Simulation summary

| Crystal | Case | Method | Remark | Quadrupole coupling C_Q of ¹⁷O [MHz] |
|---|---|---|---|---|
| a-InGaZnO4 obtained at a quenching rate of 3 K ps⁻¹ | O atom (bonded to 2 In, 1 Ga and 1 Zn; 3.50 Å from the defect) at an O vacancy (charge +2; the missing O was bonded to 2 Ga and 1 Zn; nearest metals Ga at 1.9 Å, Ga at 2.0 Å, Zn at 2.7 Å, Zn at 2.8 Å and Zn at 3.2 Å) | HSE06 on r²SCAN geometries | such values missed their lab check; a learned potential made the glass; the sign means little, as η is near 1 | 2.41 |